Computed values

compound; space group; case; theory; result
MgTi₄B₄N₃; #164; spin-orbit: if heavy; r²SCAN; "phonon-limited resistivity at 300 K along the most conductive direction (r2SCAN, with any spin-orbit correction) 52.86 uOhm cm; ratio of worst-direction to best-direction resistivity in r2SCAN, after any SOC correction 1.55; phonon-limited resistivity at 77 K from the Ziman formula (r2SCAN, including any spin-orbit correction) 3.55 uOhm cm; relative temperature coefficient of the electron-phonon resistivity, d(ln ρ)/dT, at 300 K 0.467 % per K; Drude momentum relaxation time of electrons at 300 K in r2SCAN, with any spin-orbit coupling correction included 7.4 fs; bare plasma frequency from the r2SCAN functional, after any correction for spin-orbit effects 3.32 eV"
CaYH4; P4/mmm; spin-orbit: if heavy; r²SCAN; "phonon-limited resistivity at 300 K along the most conductive direction (r2SCAN, with any spin-orbit correction) 25.22 uOhm cm; ratio of worst-direction to best-direction resistivity in r2SCAN, after any SOC correction 1.21; resistivity due to phonon scattering at 77 K, calculated with Ziman's formula 3.97 uOhm cm; (1/ρ)(dρ/dT) of the phonon-limited resistivity at 300 K in r2SCAN with any SOC correction 0.425 % per K; Drude momentum relaxation time of electrons at 300 K in r2SCAN, with any spin-orbit coupling correction included 12.2 fs; bare plasma frequency from the r2SCAN functional, after any correction for spin-orbit effects 3.76 eV"